Computed values

- Pt2Zn11 (I-43m): DFT (r2SCAN) imaginary part of the interband dielectric function at 3 eV 19, imaginary part of the interband dielectric function at 5 eV 6.2
- Pd3 Sn1 Te1 (Pmc2$_{1}$): DFT (r2SCAN) enthalpy of formation -0.38 eV atom⁻¹
- Ag1 Te1 Y2 (Cmcm): r2SCAN+rVV10 (remark: metallic, and in good metals electrons carry most of the heat) B/G ratio 2.27, longitudinal sound velocity 4.12 km/s, transverse wave speed c$_{T}$ 2.17 km/s, Debye-averaged speed of sound 2.42 km/s, Debye temperature T$_{D}$ 241 K, glass limit of κ$_{lat}$ 0.52 W m-1 K-1
- Sr2La2In3 (R-3m): DFT (r2SCAN) shortest La–In distance 3.36 angstrom, shortest Sr–In distance 3.49 angstrom
- Sr2PtGa4Sn2 (I4/mmm): DFT (r2SCAN) Pt 5d orbital occupancy per atom 9.0, Pt 5d-band center vs. E$_{F}$ (occupied states) -3.86 eV, Ga 4s orbital occupancy per atom 1.4, Ga 4s-band center vs. E$_{F}$ (occupied states) -6.04 eV, Ga 4p orbital occupancy per atom 2.2, Ga 4p-band center vs. E$_{F}$ (occupied states) -3.21 eV
- Au4 In1 Mg5 (P4/mmm): DFT (r2SCAN) (remark: metallic, and in good metals electrons carry most of the heat) B/G ratio 2.83, longitudinal sound velocity 3.46 km/s, transverse wave speed c$_{T}$ 1.70 km/s, Debye-averaged speed of sound 1.91 km/s, Debye temperature T$_{D}$ 214 K, glass limit of κ$_{lat}$ 0.54 W m-1 K-1
- dittmarite-type KMnPO$_{4}$·H$_{2}$O: r2SCAN+U magnitude of C$_{Q}$(Mn) 11.3 MHz, maximum manganese nuclear quadrupole resonance (NQR) frequency 3.38 MHz, H-site V$_{zz}$ 3.65 ×10²¹ V/m², H-site field-gradient asymmetry parameter 0.08, magnitude of C$_{Q}$(H) 0.252 MHz, maximum hydrogen nuclear quadrupole resonance (NQR) frequency 0.194 MHz
- B2 Nb1 Ni1 (Pnma): DFT (r2SCAN) volume-normalised absorption cross-section of a small spherical particle in water over 400–700 nm 12 μm²/μm³, volume-normalised absorption cross-section of a small spherical particle in water over 700–1350 nm 5.1 μm²/μm³
- Al2 Ir2 Mg1 (P4/mbm): DFT (r2SCAN) Ir 5d orbital occupancy per atom 8.3, Ir 5d-band center vs. E$_{F}$ (occupied states) -3.00 eV, Al 3p orbital occupancy per atom 2.3, Al 3p-band center vs. E$_{F}$ (occupied states) -4.38 eV
- Eu1 Nb2 O6 (Pnma): DFT (r2SCAN) volume per atom 12.9 Å^3/atom
- Ba1 Ca1 Sb2 Zn1 (Cmc2$_{1}$): r2SCAN+rVV10 B/G ratio 1.57, longitudinal sound velocity 3.83 km/s, transverse wave speed c$_{T}$ 2.25 km/s, Debye-averaged speed of sound 2.49 km/s, Debye temperature T$_{D}$ 236 K, glass limit of κ$_{lat}$ 0.47 W m-1 K-1
- Li2BeGeO4 (I-4): hybrid DFT (HSE06) calculated E$_{gap}$ 6.53 eV
- Ba1 Pt1 Si2 Sn1 (I4mm): DFT (r2SCAN) density of states at the Fermi level with spin-orbit coupling 0.35 per eV per atom
- Cu2 Pd2 Ti1 (C2/m): DFT (r2SCAN) mean Bader charge on titanium atoms 1.53 e, mean Bader charge on palladium atoms -0.65 e, mean Bader charge on copper atoms -0.11 e
- Pt2 Sn2 V1 Y1 (Pmn2$_{1}$): DFT (r2SCAN) enthalpy of formation -0.81 eV atom⁻¹
- Zr5CuGe3 (P63/mcm): DFT (r2SCAN) volume-normalised absorption cross-section of a small spherical particle in water over 400–700 nm 14 μm²/μm³, volume-normalised absorption cross-section of a small spherical particle in water over 700–1350 nm 5.8 μm²/μm³